Calculated properties

NiCuSn2 (P-3m1), (10-10) face; RPBE; E_ads(C) from RPBE: 3.33 eV; *CH3 adsorption energy ΔE from RPBE: 0.79 eV; RPBE ΔΔE_ads (C − CH3): 2.54 eV
ZrPd2Au (I4/mmm), (112) surface; RPBE; E_ads(C) from RPBE: 3.48 eV; E_ads(O) from RPBE: -0.57 eV; difference in energy of adsorption (C minus O) at the GGA-RPBE level: 4.04 eV
PdP2 (C2/c), (100) face; RPBE; E_ads(C) from RPBE: 2.96 eV; *CH3 adsorption energy ΔE from RPBE: -0.20 eV; RPBE ΔΔE_ads (C − CH3): 3.16 eV
FeSi2 (C2/m), (20-1) face; RPBE; E_ads(C) from RPBE: 1.29 eV; E_ads(O) from RPBE: -0.71 eV; difference in energy of adsorption (C minus O) at the GGA-RPBE level: 2.00 eV
LaNi2P2 (I4/mmm), (103) face; RPBE; E_ads(C) from RPBE: 3.47 eV; *CH3 adsorption energy ΔE from RPBE: 0.87 eV; RPBE ΔΔE_ads (C − CH3): 2.60 eV
TbNi3CuIn (R3m), (10-11) face; RPBE; E_ads(C) from RPBE: 2.33 eV
PdInSn (F-43m), (111) face; RPBE; E_ads(C) from RPBE: 4.56 eV; *CH3 adsorption energy ΔE from RPBE: 0.89 eV; RPBE ΔΔE_ads (C − CH3): 3.68 eV
CrB-type ThPt, (010) face; RPBE; E_ads(C) from RPBE: 2.43 eV
CaBe2Ge2-type NdNi2As2, (112) face; RPBE; E_ads(C) from RPBE: 2.74 eV
La2Rh2In (P4/mbm), (201) surface; RPBE; E_ads(C) from RPBE: 2.45 eV
NiRhSb2Te2 (P21), (001) face; RPBE; E_ads(C) from RPBE: 4.15 eV; *CH3 adsorption energy ΔE from RPBE: 0.81 eV; RPBE ΔΔE_ads (C − CH3): 3.34 eV
ThIrP (I41md), (112) face; RPBE; E_ads(C) from RPBE: 2.67 eV
VNiSb (F-43m), (311) surface; RPBE; E_ads(C) from RPBE: 2.14 eV; E_ads(O) from RPBE: -0.92 eV; difference in energy of adsorption (C minus O) at the GGA-RPBE level: 3.06 eV
Mg2Ni3P (R-3m), (0001) face; RPBE; E_ads(C) from RPBE: 1.91 eV; *CH3 adsorption energy ΔE from RPBE: 0.91 eV; RPBE ΔΔE_ads (C − CH3): 1.00 eV
Y2Pt2Pb (P4/mbm), (001) surface; RPBE; E_ads(C) from RPBE: 2.30 eV
ThPd3 (Pm-3m), (111) face; RPBE; E_ads(C) from RPBE: 3.69 eV; E_ads(O) from RPBE: -0.40 eV; difference in energy of adsorption (C minus O) at the GGA-RPBE level: 4.09 eV